## ordered Hf0.5Ti0.5As0.5P0.5 (11-20) (space group P-3m1), 7.2 Å thick layer
HSE06 hybrid DFT results
density of states within about 0.2 eV of the Fermi level: 0.396 states/eV per atom